Computed values

β-trisilicon tetranitride, Bi_{Si} defect, net spin 0 μB at charge -1 and 1 μB at charge -2 | r²SCAN (remark: it has rearranged away from the named sites) | mass-weighted displacement ΔQ between the charge states (-1/-2): 2.94 amu^½ Å | largest displacement of an atom between the charge states (-1/-2): 0.18 Å
HfO2 in Pca21, vacancy of O, on the O site with 4 Hf neighbours at a mean 2.18 Å, net spin 1 μB at charge +1 and 0 μB at charge 0, in a metastable form at charge +1 | r²SCAN | mass-weighted displacement ΔQ between the charge states (+1/0): 3.14 amu^½ Å | largest displacement of an atom between the charge states (+1/0): 0.11 Å